Computed values

GaMnB₃O₇ (space group #67)
functional: DFT (r2SCAN)
magnetization M: 0.00 μB per atom

AuCoMn₂P₂ (space group #31)
functional: revPBE
magnetization M: 1.23 μB per atom

Ba3HgMnO6 (space group R-3c)
functional: DFT (r2SCAN)
magnetization M: 0.00 μB per atom

CuCo (space group #194)
functional: DFT (PBE)
magnetization M: 0.78 μB per atom